K₂SnWF₁₂ (Cmmm) was studied in PET-MAD-S 1.6 (machine-learned potential), where its formation enthalpy equals -2.91 eV/atom.